{"formula": "(11-20) HfZrC2 surface", "sg": "R-3m", "case": "slab thickness = 8.3 Å", "xc": "DFT-PBE", "density of states N(E) averaged over approximately EF ± 0.2 eV [states/eV per atom]": 0.407}
{"formula": "fluorite-type Al2Cu", "xc": "rev-vdW-DF2", "density of states N(E) averaged over approximately EF ± 0.2 eV [states/eV per atom]": 0.280, "average band velocity magnitude at EF [10⁵ m/s]": 11.50}
{"formula": "Fe", "sg": "Fm-3m", "xc": "DFT-PBEsol", "remark": "doubtful", "density of states N(E) averaged over approximately EF ± 0.2 eV [states/eV per atom]": 1.602, "average band velocity magnitude at EF [10⁵ m/s]": 3.781}
{"formula": "Sc2Bi2As3I3", "sg": "C2/m", "xc": "DFT (LDA)", "density of states N(E) averaged over approximately EF ± 0.2 eV [states/eV per atom]": 0.182}
{"formula": "(100) RuO2 surface", "sg": "P4_2/mnm", "case": "slab thickness = 11.2 Å", "xc": "DFT-PBEsol", "density of states N(E) averaged over approximately EF ± 0.2 eV [states/eV per atom]": 0.590}
{"formula": "alpha-MoB2", "sg": "P6/mmm", "case": "(11-20) surface, 10.6 Å film", "xc": "DFT-PBEsol", "density of states N(E) averaged over approximately EF ± 0.2 eV [states/eV per atom]": 0.503}
{"formula": "(100) FeNiB2 surface", "sg": "Pmn2_1", "case": "slab thickness = 6.1 Å", "xc": "DFT (LDA)", "remark": "doubtful", "density of states N(E) averaged over approximately EF ± 0.2 eV [states/eV per atom]": 0.572}
{"formula": "(100) GaSb surface", "sg": "I-4m2", "case": "slab thickness = 10.9 Å", "xc": "DFT (LDA)", "density of states N(E) averaged over approximately EF ± 0.2 eV [states/eV per atom]": 0.435}
{"formula": "(111) fluorite-type CoSi2 surface", "sg": "Fm-3m", "case": "slab thickness = 15.3 Å", "xc": "PW91", "density of states N(E) averaged over approximately EF ± 0.2 eV [states/eV per atom]": 0.466}
{"formula": "(110) Hf2ZrCN2 surface", "sg": "I4mm", "case": "slab thickness = 9.1 Å", "xc": "DFT-PBEsol", "density of states N(E) averaged over approximately EF ± 0.2 eV [states/eV per atom]": 0.203}
{"formula": "CoNi2Si6", "sg": "P-3m1", "case": "(10-10) surface, 13.1 Å film", "xc": "vdW-DF", "remark": "doubtful", "density of states N(E) averaged over approximately EF ± 0.2 eV [states/eV per atom]": 0.279}
{"formula": "MnNiAl2", "sg": "P4/mmm", "xc": "rev-vdW-DF2", "density of states N(E) averaged over approximately EF ± 0.2 eV [states/eV per atom]": 0.438, "average band velocity magnitude at EF [10⁵ m/s]": 4.549, "spin polarization P close to the Fermi level [%]": -31.04, "maximum local spin moment [Bohr magnetons]": 1.936}
{"formula": "(010) WMo3 surface", "sg": "Cmmm", "case": "slab thickness = 4.4 Å", "xc": "WC", "remark": "doubtful", "density of states N(E) averaged over approximately EF ± 0.2 eV [states/eV per atom]": 1.012}
{"formula": "3R-TaS2", "sg": "R3m", "case": "sheet, 3 layers", "xc": "optB88-vdW", "density of states N(E) averaged over approximately EF ± 0.2 eV [states/eV per atom]": 0.773}
{"formula": "CoTi", "sg": "Pm-3m", "case": "(110) surface, 12.5 Å film", "xc": "RPBE", "density of states N(E) averaged over approximately EF ± 0.2 eV [states/eV per atom]": 0.796}
{"formula": "orthorhombic OsB2", "sg": "Pmmn", "case": "(100) surface, 4.3 Å film", "xc": "DFT-PBE", "density of states N(E) averaged over approximately EF ± 0.2 eV [states/eV per atom]": 0.402}
{"formula": "TaSn2S3Se3", "sg": "Cm", "case": "nanosheet, 2 monolayers", "xc": "PBE+D3(BJ)", "density of states N(E) averaged over approximately EF ± 0.2 eV [states/eV per atom]": 0.211}
{"formula": "NiSBr", "sg": "Pmmn", "case": "nanosheet, layer count 1", "xc": "rev-vdW-DF2", "density of states N(E) averaged over approximately EF ± 0.2 eV [states/eV per atom]": 0.647}
{"formula": "(11-20) AgAuSSe surface", "sg": "R3m", "case": "slab thickness = 8.0 Å", "xc": "DFT (LDA)", "density of states N(E) averaged over approximately EF ± 0.2 eV [states/eV per atom]": 0.514}
{"formula": "CoNi2Al2", "sg": "Imm2", "xc": "DFT-PBE", "density of states N(E) averaged over approximately EF ± 0.2 eV [states/eV per atom]": 0.954}
{"formula": "(0001) Ga surface", "sg": "R-3m", "case": "slab thickness = 18.4 Å", "xc": "DFT-PBEsol", "density of states N(E) averaged over approximately EF ± 0.2 eV [states/eV per atom]": 0.414}
{"formula": "(10-10) SnGe surface", "sg": "P-3m1", "case": "H-passivated thin film, t = 11.1 Å", "xc": "rev-vdW-DF2", "remark": "doubtful", "density of states N(E) averaged over approximately EF ± 0.2 eV [states/eV per atom]": 0.048}
{"formula": "GaHg", "sg": "P2_13", "xc": "DFT (LDA)", "density of states N(E) averaged over approximately EF ± 0.2 eV [states/eV per atom]": 0.450}
{"formula": "(001) Ni3Sn4 surface", "sg": "C2/m", "case": "slab thickness = 15.3 Å", "xc": "DFT (LDA)", "density of states N(E) averaged over approximately EF ± 0.2 eV [states/eV per atom]": 0.595}
{"formula": "(11-20) MgPb2 surface", "sg": "P-6m2", "case": "slab thickness = 3.5 Å", "xc": "DFT-PBEsol", "remark": "doubtful", "density of states N(E) averaged over approximately EF ± 0.2 eV [states/eV per atom]": 0.442}
{"formula": "(110) HfBiZn surface", "sg": "P4/mmm", "case": "slab thickness = 4.6 Å", "xc": "DFT-PBEsol", "remark": "doubtful: the cells may differ in a second way, such as a distortion that only some of them made, so their differences needn't come from the stated change", "density of states N(E) averaged over approximately EF ± 0.2 eV [states/eV per atom]": 0.394}
{"formula": "HfTiSe4", "sg": "C2/m", "case": "nanosheet, 2 monolayers", "xc": "PBE+D3(BJ)", "remark": "doubtful", "density of states N(E) averaged over approximately EF ± 0.2 eV [states/eV per atom]": 0.164}
{"formula": "(111) L12 Au3Cu surface", "case": "slab thickness = 4.6 Å", "xc": "DFT-PBEsol", "density of states N(E) averaged over approximately EF ± 0.2 eV [states/eV per atom]": 0.316}
{"formula": "MoCoSi", "sg": "F-43m", "case": "(110) surface, 7.8 Å film", "xc": "DFT-PBE", "density of states N(E) averaged over approximately EF ± 0.2 eV [states/eV per atom]": 0.355}
{"formula": "3R-Nb2CS2", "xc": "vdW-DF-C09", "density of states N(E) averaged over approximately EF ± 0.2 eV [states/eV per atom]": 0.291}
{"formula": "WMoN2", "sg": "Imm2", "xc": "rev-vdW-DF2", "density of states N(E) averaged over approximately EF ± 0.2 eV [states/eV per atom]": 0.529, "average band velocity magnitude at EF [10⁵ m/s]": 5.814}
{"formula": "(10-10) Ti4Al2CN surface", "sg": "P-3m1", "case": "slab thickness = 5.2 Å", "xc": "DFT-PBE", "density of states N(E) averaged over approximately EF ± 0.2 eV [states/eV per atom]": 0.802}